Relaxed structures from a DFT study of Si on Ga's site at the As core of the perfect 60° dislocation in GaAs (F-43m)

They can include metastable forms and reference structures, such as a clean host or a free molecule. Learned potentials proposed many of the starting structures, and made any amorphous part.

The defect in the dipole's cell (As288Ga287Si, net moment 1 μB), relaxed in r2SCAN:
576
Lattice="18.9511 -19.7375 -0.8986 22.6495 19.7375 0.508 0 0 16.0337" pbc="T T T"
As 24.824 -0.431 -0.23
As 23.016 -3.708 0.008
Ga 18.337 -2.862 0.022
Ga 25.325 -2.868 0.009
Ga 23.185 -6.171 0.139
As 16.065 -3.744 0.142
As 20.644 -16.857 0.208
Ga 23.021 -16.023 0.206
As 23.188 -13.557 0.234
As 25.606 -10.275 0.228
Ga 20.929 -9.454 0.221
As 20.876 -6.993 0.16
As 27.959 -6.922 0.204
Ga 16.26 -6.214 0.247
As 30.341 -3.437 0.183
Ga 16.123 -16.039 0.267
As 16.276 -13.583 0.325
Ga 25.551 -12.765 0.251
Ga 18.579 -12.743 0.264
As 18.624 -10.285 0.265
Ga 27.953 -9.439 0.27
Ga 30.302 -5.989 0.276
Ga 14.067 -9.5 0.383
As 14.009 -7.074 0.379
Ga 11.659 -3.009 0.381
As 11.136 -0.642 0.401
As 11.783 -10.294 0.51
Ga 32.881 -2.739 0.495
Ga 9.477 -6.371 0.617
As 7.166 -7.047 0.727
As 40.432 -0.436 0.662
As 33.515 -0.319 0.728
Ga 35.921 0.44 0.684
As 9.496 -3.987 0.757
As 36.464 2.865 0.836
Ga 5.17 -2.856 0.877
Ga 1.198 0.444 1.048
Ga 32.136 3.964 1.01
Ga 34.442 7.035 0.961
As 5.702 -0.438 1.076
Ga 8.115 0.336 1.074
As 8.814 2.743 1.137
As 32.129 6.355 1.063
As 29.899 3.113 1.158
Ga 27.564 7.08 1.248
Ga 29.817 10.281 1.166
Ga 11.348 3.443 1.265
As 11.315 5.995 1.25
Ga 13.65 6.92 1.331
As 13.658 9.44 1.277
As 27.524 9.5 1.263
Ga 25.331 13.59 1.343
Ga 25.452 3.743 1.413
As 18.4 6.135 1.411
As 25.316 6.189 1.356
Ga 20.708 6.973 1.407
As 20.668 9.436 1.379
Ga 16.003 10.269 1.351
Ga 22.972 10.278 1.354
As 23.028 12.735 1.382
As 16.065 12.756 1.355
Ga 18.425 13.555 1.398
As 25.505 16.042 1.421
As 16.239 2.799 1.468
As 23.215 2.861 1.507
Ga 18.548 3.666 1.495
As 18.626 16.019 1.458
Ga 20.998 16.864 1.467
As 14.472 -0.635 1.568
Ga 16.697 0.355 1.687
Ga 23.627 0.423 1.733
As 21.368 -0.438 1.751
As 28.276 -0.357 1.774
As 19.528 -3.719 2.024
Ga 21.807 -2.876 1.984
Ga 30.278 0.893 2.046
As 26.605 -3.656 2.057
Si 14.921 -2.944 2.084
Ga 28.954 -2.767 2.119
Ga 19.535 -16.022 2.221
Ga 22.038 -12.734 2.24
As 22.093 -10.268 2.228
Ga 24.424 -9.453 2.223
As 17.432 -7.025 2.23
As 24.39 -6.977 2.159
Ga 19.71 -6.175 2.158
Ga 26.719 -6.135 2.183
As 17.202 -16.883 2.258
As 19.709 -13.562 2.262
Ga 15.18 -12.739 2.345
As 29.119 -10.321 2.292
Ga 17.485 -9.476 2.277
As 31.478 -6.889 2.31
As 15.199 -10.301 2.374
Ga 12.89 -6.29 2.405
As 12.791 -3.846 2.373
Ga 10.647 -9.518 2.538
Ga 33.856 -6.123 2.455
As 34.021 -3.641 2.505
As 10.623 -7.112 2.595
Ga 36.455 -2.865 2.569
As 36.98 -0.434 2.678
Ga 39.356 0.419 2.675
Ga 6.075 -6.206 2.755
Ga 8.461 -3.09 2.793
Ga 32.573 0.72 2.774
As 6.162 -3.775 2.855
Ga 35.461 3.781 2.861
As 35.538 6.206 2.943
As 2.271 -0.412 3.046
As 33.17 3.08 2.982
As 9.042 -0.725 3.099
Ga 4.644 0.442 3.079
As 5.201 2.867 3.106
Ga 7.647 3.623 3.138
Ga 30.998 7.118 3.091
As 30.971 9.523 3.147
Ga 28.766 3.91 3.178
As 7.758 6.113 3.161
As 28.719 6.319 3.236
Ga 10.138 6.888 3.233
As 12.682 2.68 3.297
Ga 12.489 10.319 3.26
Ga 26.395 10.309 3.282
As 26.427 12.745 3.33
As 26.602 2.915 3.423
Ga 14.991 3.63 3.429
As 14.88 6.114 3.357
As 21.885 6.16 3.416
Ga 17.207 6.961 3.401
Ga 24.164 7.008 3.363
As 17.181 9.438 3.363
As 24.114 9.457 3.35
Ga 19.51 10.261 3.383
As 19.573 12.726 3.399
Ga 21.901 13.564 3.396
Ga 24.433 16.892 3.441
Ga 13.159 0.209 3.45
As 19.77 2.858 3.525
Ga 22.046 3.705 3.495
As 22.1 16.022 3.461
As 17.916 -0.434 3.739
Ga 20.179 0.419 3.719
Ga 27.05 0.498 3.727
As 24.824 -0.43 3.78
As 23.015 -3.707 4.018
Ga 18.342 -2.86 3.986
Ga 25.325 -2.867 4.019
Ga 23.186 -6.17 4.147
As 16.076 -3.734 4.055
As 20.645 -16.857 4.218
Ga 23.022 -16.023 4.215
As 23.188 -13.557 4.244
As 25.606 -10.275 4.237
Ga 20.929 -9.454 4.23
As 20.877 -6.992 4.172
As 27.959 -6.922 4.212
Ga 16.258 -6.214 4.212
As 30.341 -3.437 4.191
Ga 16.123 -16.039 4.276
As 16.277 -13.583 4.335
Ga 25.552 -12.765 4.259
Ga 18.579 -12.744 4.275
As 18.625 -10.286 4.278
Ga 27.954 -9.44 4.277
Ga 30.302 -5.989 4.284
Ga 14.068 -9.495 4.394
As 14.008 -7.066 4.402
Ga 11.654 -3.003 4.439
As 11.133 -0.642 4.397
As 11.784 -10.292 4.52
Ga 32.881 -2.739 4.504
Ga 9.476 -6.374 4.63
As 7.164 -7.048 4.733
As 9.485 -3.991 4.742
As 40.432 -0.436 4.671
As 33.515 -0.319 4.737
Ga 35.921 0.44 4.692
As 36.464 2.866 4.845
Ga 5.171 -2.854 4.885
Ga 32.136 3.965 5.018
Ga 34.442 7.037 4.969
As 5.707 -0.438 5.083
Ga 8.124 0.336 5.082
Ga 1.198 0.444 5.057
As 8.819 2.742 5.144
As 32.13 6.356 5.071
As 29.899 3.114 5.166
Ga 29.816 10.28 5.174
Ga 11.359 3.436 5.268
As 11.318 5.991 5.254
Ga 13.651 6.92 5.338
Ga 27.563 7.079 5.256
As 13.658 9.441 5.284
As 27.523 9.5 5.27
Ga 25.451 3.743 5.421
As 18.409 6.153 5.419
As 25.315 6.189 5.364
Ga 20.715 6.983 5.415
As 20.672 9.444 5.387
Ga 16.003 10.269 5.359
Ga 22.976 10.282 5.362
As 23.03 12.739 5.39
As 16.066 12.756 5.363
Ga 18.425 13.555 5.406
Ga 25.332 13.592 5.351
As 25.506 16.044 5.429
As 16.259 2.84 5.478
As 23.214 2.861 5.515
Ga 18.563 3.69 5.505
As 18.626 16.019 5.467
Ga 20.998 16.864 5.476
As 14.452 -0.525 5.572
Ga 16.685 0.399 5.693
Ga 23.626 0.422 5.743
As 21.368 -0.437 5.763
As 28.275 -0.357 5.783
As 19.499 -3.713 6.022
Ga 21.786 -2.878 5.984
As 26.604 -3.656 6.066
Ga 14.912 -2.903 6.086
Ga 28.954 -2.767 6.127
Ga 30.278 0.894 6.054
Ga 19.535 -16.022 6.231
Ga 22.038 -12.733 6.249
As 22.092 -10.267 6.237
Ga 24.423 -9.452 6.232
As 17.415 -6.998 6.23
As 24.389 -6.976 6.168
Ga 19.699 -6.168 6.163
Ga 26.717 -6.135 6.192
As 17.202 -16.883 6.266
As 19.709 -13.563 6.272
As 29.12 -10.321 6.299
Ga 17.478 -9.454 6.279
As 31.478 -6.889 6.318
Ga 15.18 -12.735 6.353
As 15.199 -10.297 6.384
Ga 12.865 -6.272 6.426
As 12.749 -3.858 6.41
Ga 10.638 -9.526 6.549
Ga 33.856 -6.123 6.463
As 34.021 -3.64 6.514
As 10.612 -7.126 6.608
Ga 36.456 -2.865 6.578
As 36.981 -0.434 6.686
Ga 39.357 0.419 6.684
Ga 6.076 -6.205 6.763
Ga 8.471 -3.092 6.797
Ga 32.573 0.721 6.782
As 6.169 -3.774 6.86
Ga 35.461 3.783 6.869
As 33.17 3.08 6.99
As 35.539 6.208 6.952
As 9.048 -0.724 7.107
As 2.274 -0.411 7.055
Ga 4.649 0.441 7.087
As 5.204 2.866 7.114
Ga 7.65 3.623 7.145
Ga 30.995 7.113 7.1
Ga 28.764 3.907 7.186
As 7.759 6.113 7.168
As 28.715 6.316 7.244
Ga 10.139 6.888 7.237
As 30.964 9.516 7.156
As 12.672 2.712 7.318
Ga 12.489 10.32 7.268
Ga 26.395 10.31 7.29
As 26.428 12.746 7.337
Ga 13.142 0.251 7.449
As 26.6 2.913 7.431
Ga 14.992 3.643 7.437
As 14.881 6.124 7.367
As 21.886 6.161 7.424
Ga 17.209 6.968 7.41
Ga 24.165 7.009 7.372
As 17.182 9.443 7.372
As 24.115 9.458 7.358
Ga 19.511 10.264 7.391
As 19.574 12.729 7.408
Ga 21.903 13.566 7.404
Ga 24.434 16.893 7.45
As 19.772 2.862 7.534
Ga 22.047 3.706 7.505
As 22.101 16.024 7.47
As 17.904 -0.438 7.737
Ga 20.166 0.418 7.726
Ga 27.048 0.496 7.736
As 24.823 -0.431 7.789
As 23.005 -3.706 8.021
Ga 18.337 -2.871 8.016
Ga 25.317 -2.869 8.024
As 16.101 -3.748 8.093
As 20.645 -16.857 8.227
Ga 23.022 -16.023 8.223
As 25.605 -10.274 8.246
Ga 20.925 -9.449 8.237
As 20.869 -6.987 8.177
As 27.958 -6.921 8.22
Ga 16.263 -6.19 8.24
Ga 23.179 -6.169 8.155
As 30.34 -3.437 8.2
Ga 16.123 -16.037 8.284
As 16.276 -13.581 8.343
As 23.188 -13.557 8.252
Ga 25.552 -12.764 8.267
Ga 18.577 -12.736 8.281
As 18.619 -10.276 8.281
Ga 27.953 -9.439 8.285
Ga 30.301 -5.989 8.292
Ga 14.066 -9.486 8.402
As 14.012 -7.062 8.406
Ga 11.64 -3.013 8.435
As 11.137 -0.641 8.406
As 11.784 -10.292 8.529
Ga 32.88 -2.739 8.512
Ga 9.472 -6.37 8.64
As 7.161 -7.05 8.743
As 40.434 -0.436 8.679
As 33.515 -0.319 8.745
Ga 35.921 0.441 8.701
As 9.471 -3.987 8.763
Ga 5.175 -2.855 8.891
As 36.465 2.866 8.853
Ga 32.136 3.964 9.026
Ga 34.442 7.037 8.978
As 5.711 -0.438 9.092
Ga 8.131 0.336 9.089
Ga 1.2 0.444 9.066
As 32.13 6.355 9.08
As 8.82 2.746 9.153
As 29.898 3.112 9.175
Ga 29.813 10.28 9.183
Ga 11.351 3.46 9.279
As 11.315 6.006 9.265
Ga 13.652 6.927 9.347
Ga 27.562 7.079 9.265
As 13.659 9.446 9.294
As 27.522 9.499 9.279
Ga 25.451 3.742 9.43
As 18.409 6.154 9.428
As 25.315 6.188 9.373
Ga 20.716 6.984 9.423
As 20.673 9.444 9.396
Ga 16.004 10.272 9.368
Ga 22.976 10.283 9.37
As 23.031 12.739 9.399
As 16.066 12.759 9.372
Ga 18.426 13.557 9.415
Ga 25.333 13.592 9.359
As 25.509 16.043 9.437
As 16.257 2.841 9.483
As 23.215 2.862 9.524
Ga 18.561 3.691 9.512
As 18.627 16.02 9.476
Ga 21 16.865 9.485
As 14.451 -0.537 9.56
Ga 16.678 0.398 9.691
As 21.365 -0.438 9.769
As 28.275 -0.358 9.791
Ga 23.622 0.423 9.751
As 19.516 -3.712 10.042
Ga 21.794 -2.878 10.001
As 26.598 -3.656 10.073
Ga 14.93 -2.92 10.09
Ga 28.95 -2.768 10.135
Ga 30.277 0.892 10.063
Ga 19.534 -16.018 10.238
As 22.089 -10.264 10.244
Ga 24.421 -9.451 10.24
As 17.417 -7.006 10.245
As 24.385 -6.975 10.175
Ga 19.697 -6.167 10.175
Ga 26.715 -6.135 10.2
As 17.202 -16.882 10.274
As 19.707 -13.557 10.279
Ga 22.037 -12.731 10.256
As 29.119 -10.316 10.309
Ga 17.48 -9.456 10.293
As 31.478 -6.888 10.327
Ga 15.179 -12.734 10.361
As 15.199 -10.298 10.39
Ga 12.866 -6.269 10.426
As 12.754 -3.856 10.408
Ga 33.856 -6.122 10.472
As 34.021 -3.64 10.522
Ga 10.637 -9.525 10.556
As 10.612 -7.126 10.614
Ga 36.456 -2.864 10.586
As 36.98 -0.433 10.694
Ga 39.357 0.42 10.692
Ga 6.074 -6.206 10.772
Ga 8.46 -3.09 10.811
Ga 32.573 0.721 10.791
As 6.16 -3.774 10.873
Ga 35.461 3.782 10.878
As 33.17 3.08 10.998
As 35.539 6.207 10.96
As 9.049 -0.723 11.12
As 2.276 -0.412 11.064
Ga 4.651 0.439 11.095
As 5.203 2.866 11.123
Ga 30.994 7.113 11.108
Ga 7.647 3.623 11.152
Ga 28.764 3.906 11.195
As 7.758 6.114 11.177
Ga 10.136 6.896 11.248
As 30.964 9.516 11.164
As 12.667 2.717 11.32
As 28.715 6.315 11.253
Ga 12.489 10.322 11.278
Ga 26.394 10.309 11.299
As 26.426 12.745 11.347
Ga 13.133 0.254 11.42
As 26.6 2.913 11.44
Ga 14.989 3.644 11.441
As 14.88 6.125 11.375
As 21.885 6.16 11.432
Ga 17.21 6.968 11.418
Ga 24.164 7.008 11.381
As 17.183 9.443 11.381
As 24.114 9.457 11.367
Ga 19.512 10.264 11.4
As 19.575 12.729 11.417
Ga 21.904 13.566 11.413
As 19.77 2.86 11.54
Ga 22.046 3.705 11.513
As 22.105 16.023 11.479
Ga 24.439 16.892 11.459
As 17.9 -0.44 11.74
Ga 20.163 0.416 11.732
Ga 27.048 0.495 11.744
As 24.822 -0.432 11.796
As 23.005 -3.707 12.039
Ga 18.336 -2.872 12.025
Ga 25.317 -2.87 12.037
As 16.1 -3.748 12.126
As 20.645 -16.857 12.233
Ga 23.021 -16.023 12.23
Ga 20.925 -9.449 12.247
As 20.87 -6.988 12.188
As 27.957 -6.921 12.229
Ga 23.179 -6.169 12.165
As 30.34 -3.437 12.207
Ga 16.123 -16.037 12.292
As 23.188 -13.556 12.259
Ga 25.551 -12.764 12.275
Ga 18.576 -12.735 12.292
As 18.618 -10.275 12.295
As 25.605 -10.274 12.253
Ga 27.952 -9.438 12.295
Ga 16.263 -6.19 12.25
Ga 30.301 -5.989 12.301
As 16.276 -13.582 12.35
Ga 14.066 -9.488 12.408
As 14.012 -7.063 12.409
Ga 11.642 -3.018 12.423
As 11.146 -0.643 12.408
As 11.784 -10.293 12.535
Ga 32.88 -2.739 12.52
Ga 9.472 -6.37 12.644
As 40.433 -0.436 12.687
Ga 35.921 0.441 12.709
As 7.162 -7.049 12.751
As 9.473 -3.986 12.77
As 33.515 -0.319 12.754
Ga 5.177 -2.856 12.907
As 36.465 2.866 12.861
Ga 32.136 3.964 13.035
Ga 34.442 7.036 12.986
As 5.711 -0.438 13.103
Ga 8.13 0.337 13.099
Ga 1.199 0.444 13.072
As 32.13 6.355 13.088
As 8.816 2.747 13.162
As 29.899 3.113 13.183
Ga 29.813 10.279 13.191
Ga 11.344 3.464 13.28
As 11.313 6.008 13.272
Ga 27.562 7.078 13.274
As 13.659 9.443 13.303
As 27.522 9.498 13.288
Ga 25.45 3.741 13.439
As 18.408 6.152 13.436
As 25.314 6.187 13.381
Ga 13.651 6.924 13.356
Ga 20.715 6.983 13.432
As 20.672 9.443 13.404
Ga 16.004 10.27 13.377
Ga 22.976 10.282 13.379
As 23.03 12.738 13.408
As 16.066 12.757 13.381
Ga 18.426 13.556 13.424
Ga 25.333 13.591 13.369
As 25.51 16.043 13.449
As 16.257 2.84 13.489
As 23.213 2.859 13.532
Ga 18.562 3.689 13.519
As 18.627 16.02 13.483
Ga 20.999 16.864 13.492
As 14.453 -0.535 13.552
Ga 16.682 0.4 13.694
As 21.364 -0.44 13.774
As 28.275 -0.358 13.799
Ga 23.623 0.42 13.758
Ga 21.785 -2.88 14.017
As 19.498 -3.715 14.062
As 26.605 -3.656 14.081
Ga 14.909 -2.909 14.1
Ga 28.954 -2.768 14.143
Ga 30.278 0.893 14.071
Ga 19.535 -16.022 14.246
Ga 24.423 -9.452 14.248
As 24.389 -6.977 14.183
Ga 19.699 -6.169 14.187
Ga 26.717 -6.135 14.209
As 17.202 -16.883 14.282
As 19.709 -13.562 14.286
Ga 22.038 -12.733 14.265
As 22.092 -10.267 14.252
As 29.119 -10.319 14.318
Ga 17.477 -9.453 14.307
As 17.414 -6.997 14.262
As 31.478 -6.889 14.335
Ga 15.18 -12.737 14.369
As 15.199 -10.3 14.396
Ga 12.867 -6.279 14.426
As 12.747 -3.864 14.404
Ga 33.856 -6.123 14.48
As 34.021 -3.64 14.53
Ga 10.637 -9.528 14.562
As 10.612 -7.127 14.62
Ga 36.455 -2.864 14.594
As 36.98 -0.434 14.703
Ga 39.356 0.419 14.7
Ga 6.076 -6.206 14.78
Ga 8.476 -3.095 14.826
Ga 32.573 0.721 14.8
As 6.172 -3.775 14.886
Ga 35.461 3.782 14.886
As 33.17 3.08 15.007
As 35.539 6.207 14.968
As 9.046 -0.723 15.133
As 2.272 -0.412 15.071
Ga 4.645 0.441 15.101
As 5.201 2.867 15.131
Ga 30.995 7.113 15.116
Ga 7.646 3.624 15.161
Ga 28.765 3.907 15.203
As 7.757 6.113 15.186
As 30.964 9.516 15.172
As 12.661 2.718 15.322
As 28.716 6.315 15.261
Ga 10.137 6.891 15.26
Ga 12.489 10.32 15.287
Ga 26.395 10.309 15.308
Ga 13.07 0.249 15.355
As 26.6 2.913 15.448
As 14.878 6.115 15.385
As 21.884 6.158 15.441
Ga 17.207 6.961 15.428
Ga 24.164 7.007 15.39
As 17.181 9.438 15.39
As 24.114 9.456 15.376
Ga 19.509 10.261 15.409
As 19.573 12.726 15.425
As 26.428 12.745 15.356
Ga 21.901 13.564 15.422
As 19.768 2.855 15.549
Ga 14.99 3.63 15.45
Ga 22.045 3.703 15.522
As 22.1 16.022 15.487
Ga 24.433 16.892 15.466
As 17.905 -0.442 15.746
Ga 20.171 0.413 15.739
Ga 27.049 0.496 15.752
